Computed values

PtAgBi6 (R-3) / r2SCAN+rVV10 / ratio of absorption cross-section to particle volume for a small sphere suspended in water at wavelengths of 400 to 700 nm: 12 μm²/μm³ / ratio of absorption cross-section to particle volume for a small sphere suspended in water at wavelengths of 700 to 1350 nm: 2.5 μm²/μm³
Sr2RhTiO6 (Fm-3m) / r2SCAN meta-GGA / ratio of absorption cross-section to particle volume for a small sphere suspended in water at wavelengths of 400 to 700 nm: 3.6 μm²/μm³ / ratio of absorption cross-section to particle volume for a small sphere suspended in water at wavelengths of 700 to 1350 nm: 1.3 μm²/μm³
LaSbTe (P4/nmm) / r2SCAN+rVV10 / ratio of absorption cross-section to particle volume for a small sphere suspended in water at wavelengths of 400 to 700 nm: 14 μm²/μm³ / ratio of absorption cross-section to particle volume for a small sphere suspended in water at wavelengths of 700 to 1350 nm: 9.3 μm²/μm³
Hf5Ga3 (P63/mcm) / r2SCAN meta-GGA / ratio of absorption cross-section to particle volume for a small sphere suspended in water at wavelengths of 400 to 700 nm: 16 μm²/μm³ / ratio of absorption cross-section to particle volume for a small sphere suspended in water at wavelengths of 700 to 1350 nm: 4.2 μm²/μm³